First-principles data

[MACE-MPA-0 (machine-learned potential)] Cd1 S1 Se1 Zn1 in No. 156, biaxial ε∥ = +1.5%, (11-20) plane: energy relative to the unstrained cell = 3.121 meV/atom, mean in-plane stress, positive in tension = 1.325 GPa